- wurtzite gallium nitride, Sr_Ga, charge +1, spin 1, about Cs symmetry, nucleus: Ga with 4 N at 1.92 to 1.96 Å, 1.96 Å from the atom with the most spin, mean of 2 alike: HSE06 (remark: the isotropic part lacks core polarization) principal ⁶⁹Ga hyperfine value (smallest in size) -45.3 MHz, principal ⁶⁹Ga hyperfine value (middle in size) -46.8 MHz, principal ⁶⁹Ga hyperfine value (largest in size) -47.9 MHz